GGA-PBEsol run on La3Zn2Ga (Cmmm) finished: E_form = -0.37 eV/atom
r²SCAN run on Fe5Ru (C2/m) finished: lowest optical phonon frequency at Γ (imaginary shown as negative) = 152.2 cm-1